Calculated properties

Task: estimate the optB88-vdW//rev-vdW-DF2 result for the reaction Al(CH3)* → Al* + CH3* on Al/Rh-terminated RhAl(110) precovered with 5.9 Al(CH3) per nm² (1.01 nm² cell) (remark: the same calculation in rev-vdW-DF2 missed its lab check on clean surfaces' barriers; the layer rearranges into a higher form than its reference, and a lower one may exist; the barrier may be too high, as the path starts above the reactants' lowest state; the saddle has no imaginary mode on a rigid slab).
Answer: reverse activation barrier from the separately adsorbed products 0.16 eV

Q: What does DFT (r2SCAN) give for an O atom (bonded to 4 Zn; 3.19 Å from the defect) at an O vacancy with one H 3.5 Å away (charge -1; as H on metal; the missing O was bonded to 3 In and 1 Zn; the metals nearest to the vacant site are Zn at 1.5 Å, Zn at 1.7 Å, Zn at 1.8 Å, Zn at 2.4 Å and Zn at 3.2 Å) in amorphous InGaZnO4 (a-InGaZnO4) (remark: not checked against measurements; a learned potential made the glass; metals trap two of the electrons, and in HSE06 such forms are almost never as stable as charge +1; includes a lasting rearrangement of the glass; without the cell's charged background, about 0.2 eV higher per unit of positive charge; with the core hole its sign may differ)?
A: The initial-state O 1s binding-energy shift (relative to its element's mean in the defect-free film) is 0.23 eV and the initial-state O 1s binding-energy shift (relative to the same atom without the defect) is 0.09 eV.

Task: estimate the DFT (r2SCAN) result for a Si vacancy with added H near the interface of Si3N4 on Si(001) (3.8 Å into the Si from interface 1) (remark: one site in one model; the defect moves or rebonds away from this site; includes a wider rearrangement of the stack; its rebonding leaves an atom further out short of a bond; the passivant doesn't stay bonded at the defect; not checked against measurements).
Answer: passivation reaction energy (negative if exothermic) exchanging atoms with H2 molecules (Fermi level at mid-gap of Si) -0.27 eV

Q: What does DFT-PBEsol give for randomly placed W atoms on Al sites in Al3Sc (space group Pm-3m) (12.0 per 100 lattice sites, or 16% of the Al sites)?
A: The root-mean-square displacement of the atoms from their lattice sites is 0.10 Å and the largest principal strain against the perfect crystal at equal volume (in any cell, uncertain by up to 2 points) is 0.5 %.

Task: estimate the RPBE result for O2 adsorbed on bare Cu(110) (coverage 0.93 per nm², intact) (remark: the same calculation in r2SCAN+rVV10 missed its lab check; at best metastable, as a reacted form is lower in r2SCAN+rVV10).
Answer: adsorption energy (negative if bound) -1.00 eV

Q: What does r2SCAN on HSE06 geometries give for F on O's site next to P on Si's site in Si2N2O (space group Cmc21) (charge +1, spin 1/2, about C1 symmetry, nucleus: Si with 1 O at 1.61 Å and 3 N at 1.71 to 1.76 Å, 3.07 Å from the atom with the most spin) (remark: the isotropic part lacks core polarization)?
A: The isotropic ²⁹Si hyperfine coupling a is -10.7 MHz and the axial ²⁹Si hyperfine coupling b (A∥ = a + 2b) is -1.27 MHz.

Q: What does r2SCAN+rVV10//rev-vdW-DF2 give for NH3* → NH2* + H*, Ru(0001), 1.9 Me-amd nm⁻² precoverage (1.59 nm² cell, Me-amd: N,N'-dimethylacetamidinate) (remark: the same calculation in rev-vdW-DF2 missed its lab check on clean surfaces' barriers)?
A: The activation barrier from the adsorbed reactant is 1.30 eV and the reverse activation barrier from the separately adsorbed products is 1.39 eV.

Task: estimate the HSE06 (relaxed in HSE06) + transition-state theory with r2SCAN prefactors result for hydrogen interstitial defect in a-In-Zn-O, In/Zn = 1/3 (153-atom sample no. 7) (remark: a learned potential made the glass; the activation energy is too high, to judge by measurements).
Answer: log10 of the defect's diffusivity in cm²/s (charge +1, at 100 °C) -17.5

Task: estimate the rev-vdW-DF2 result for Nb in place of one Ir atom 0.7 Å below the stepped Ir(211) surface.
Answer: height of Nb above the clean surface's top atoms -0.63 Å, displacement of Nb from the lattice site 0.09 Å, distance from Nb to the nearest Ir 2.63 Å, Bader charge of Nb 1.44 e and largest displacement of a host atom 0.06 Å

Task: estimate the rev-vdW-DF2 result for IrH(PF3)4 adsorbed on Si-terminated IrSi(011) (axes b < a < c) with 5.1 Cl per nm² adsorbed beforehand (1.57 nm² cell) (remark: a rough estimate, and no saddle; the path's top lies elsewhere).
Answer: energy to press the molecule through the layer, relative to the gas 0.70 eV

Q: What does DFT (r2SCAN) give for a S dopant on an O site adjacent to an O vacancy defect in monoclinic HfO2 (in its lowest form at each charge) (remark: not checked against measurements)?
A: The relaxation volume (charge +2, Fermi level at the valence band top) is 8.6 Å³, the relaxation volume (charge +2, Fermi level at the conduction band bottom) is 10.3 Å³, the slope of the formation energy with tensile biaxial strain in the (001) plane (charge +2, Fermi level at the valence band top) is -158 meV/% and the slope of the formation energy with tensile strain under uniaxial stress along [100] (charge +2, Fermi level at the valence band top) is -58 meV/%.

Task: estimate the r2SCAN on HSE06 geometries result for Al on Zr's site next to F on O's site in HfZrO4 (space group Pc) (polar orthorhombic phase, Hf and Zr in alternate (001) planes, charge -1, spin 1/2, on the O site with 1 Hf and 2 Zr at a mean 2.11 Å, about C1 symmetry, nucleus: Zr with 7 O at 2.06 to 2.29 Å, 3.49 Å from the atom with the most spin).
Answer: net spin on the atom (in its Voronoi cell) 0.065 electrons

Q: What does rev-vdW-DF2 give for Nb_2/H:Si(100)-(2×1), each dimer atom singly H-capped (lowest form found, including any reaction with the surface) (remark: the same calculation in r2SCAN+rVV10 missed its lab check; an atom lies within the surface; the lowest form lies wholly beneath the top layer; it reacts with the surface, and a lower structure may well be missing)?
A: The binding energy per atom against isolated adatoms (positive if bound) is 0.59 eV and the energy per atom relative to the bulk metal is 2.14 eV.

Q: What does r2SCAN-D4//ωB97X-D3(BJ) give for the pre-reaction complex of the gas-phase ligand exchange AlH(CH3)2 + SiH(CH3)3 → AlH2(CH3) + Si(CH3)4 (singlet) (remark: not checked against measurements)?
A: The enthalpy at 298 K relative to the separated reactants is -37.0 kJ/mol.

Task: estimate the DFT (r2SCAN) result for an O atom (bonded to 3 Ga; to 2 Ga without the defect; 3.70 Å from the defect) at interstitial H (charge -1; as H on metal; nearest metals Ga at 1.7 Å, Ga at 1.9 Å, Ga at 2.7 Å, Ga at 3.3 Å and Ga at 3.4 Å) in amorphous GaZnO_x (Ga/Zn = 5/1) (remark: such values missed their lab check; a learned potential made the glass; usually not the lowest form at this charge).
Answer: quadrupole coupling C_Q of ¹⁷O 6.38 MHz and field-gradient asymmetry η 0.27

Q: What does r2SCAN on HSE06 geometries give for a C-on-Si antisite defect adjacent to a N dopant on a C site in 3C-SiC (3C polytype, charge 0, spin 1/2, about C3v symmetry, nucleus: C with 4 Si at 1.87 to 1.89 Å, 3.55 Å from the atom with the most spin, mean of 3 alike)?
A: The net spin on the atom (in its Voronoi cell) is 0.001 electrons.

Task: estimate the r2SCAN ΔSCF on r2SCAN+rVV10 geometries result for a C atom (in a molecule with no bond to the surface; bonded to 2 H and 2 C; one of 2 alike) of intact adsorbed butanal on trimethylsilylated α-cristobalite SiO2(101) (2.4 OSiMe3/nm², 2.4 OH/nm²) (coverage 0.61 per nm²) (remark: not checked against measurements; one of several forms of this termination; at best metastable, as a reacted form is lower).
Answer: core-level C 1s binding-energy shift (relative to C bonded to 2 H and 2 C in gaseous butanal, a mean over 2 such atoms) -0.89 eV, initial-state part of the C 1s shift (relative to C bonded to 2 H and 2 C in gaseous butanal, a mean over 2 such atoms) 0.06 eV and final-state (screening) part of the C 1s shift (relative to C bonded to 2 H and 2 C in gaseous butanal, a mean over 2 such atoms) -0.95 eV

Q: What does hybrid DFT (HSE06) give for a Sc dopant on an Al site adjacent to an Al vacancy defect in wurtzite AlN (in its lowest form at each charge) (remark: not checked against measurements)?
A: The transition level above the valence band top at a hydrostatic volume change of -1.5% (-2/-3) is 2.814 eV, the transition level above the valence band top at a hydrostatic volume change of +1.5% (-2/-3) is 2.779 eV, the transition level above the valence band top at -2% biaxial strain in the (001) plane (-2/-3) is 3.169 eV, the transition level above the valence band top at +2% biaxial strain in the (001) plane (-2/-3) is 2.459 eV, the transition level above the valence band top at -1% strain under uniaxial stress along [100] in the most favourable orientation (-2/-3) is 2.869 eV and the transition level above the valence band top at +1% strain under uniaxial stress along [100] in the most favourable orientation (-2/-3) is 2.723 eV.

Q: What does ωB97X-D3(BJ) give for gaseous Ge(NH2)4?
A: The dipole moment is 0.00 D.

Task: estimate the harmonic transition-state theory on r2SCAN+rVV10//rev-vdW-DF2 result for the reaction SiH2Cl2* → SiH2Cl* + Cl* on Si-terminated Mo3Si(110) precovered with 5.9 I per nm² (1.35 nm² cell) (remark: the same calculation in rev-vdW-DF2 missed its lab check on clean surfaces' barriers; the saddle has no imaginary mode on a rigid slab; the layer rearranges into a higher form than its reference, and a lower one may exist; any barrier to entering the layer is left out; DFT didn't follow the whole path).
Answer: log10 of the reaction probability per collision from the gas (300 °C, if the layer doesn't block it) -19.9

Task: estimate the r2SCAN+rVV10 result for an N atom (bonded to 2 C and Sn; one of 2 alike) of intact adsorbed Sn(NMe2)4 on hydroxylated monoclinic ZrO2(-111), with 4.5 bridging OH per nm² (coverage 0.75 per nm²) (remark: a bond of the surface opens).
Answer: shortest bond length N-C 1.44 Å, longest bond length N-C 1.45 Å, bond length N-Sn 2.10 Å and height above the adsorbate-free surface's top heavy atom 3.3 Å

Q: What does DFT (r2SCAN) give for a C interstitial in cubic ordered In0.25Al0.75P (space group P-43m, No. 215) (an ordered alloy)?
A: The Bader charge of the C atom (defect charge +2) is -1.97 e, the Bader charge of the C atom (defect charge +1) is -2.03 e, the Bader charge of the C atom (defect charge 0) is -2.32 e and the Bader charge of the C atom (defect charge -1) is -2.12 e.

Q: What does PBEsol on r2SCAN geometries give for a single interstitial Hf atom in a-Ru50Ti50 (relaxed from the largest voids, mean over sites) (remark: the same calculation in r2SCAN missed its lab check; a learned potential made the glass; single hops understate the barrier to diffusion)?
A: The barrier of the easiest single hop is 1.17 eV.

Q: What does DFT (r2SCAN) give for Ni at the coincidence interface of Cu(111) with Ti(0001) (most stable interstitial site that displaces no host atom, one solute atom per 0.66 nm², matched at 4:3 surface cells, rotated by 30°, Ti strained by -0.6% and -0.6%) (remark: not checked against measurements; an idealized interface, with no sites tried inside the Ti)?
A: The segregation energy from a substitutional site in bulk Cu (negative if bound) is 0.98 eV.